Calculated properties

Within harmonic transition-state theory on optB88-vdW//rev-vdW-DF2, the reaction CH3NH2* → CH3NH* + H* on Si-terminated PtSi(011) (axes b < a < c) (remark: the same calculation in rev-vdW-DF2 missed its lab check on barriers) is found to have a log10 of the forward rate constant in s⁻¹ (200 °C) of 4.8, a log10 of the forward rate constant in s⁻¹ (300 °C) of 6.2, a log10 of the forward rate constant in s⁻¹ (400 °C) of 7.2, a log10 of the backward rate constant in s⁻¹ (300 °C, per site at unit coverages) of -0.4 and a log10 of the reaction probability per collision from the gas (300 °C) of 0.0.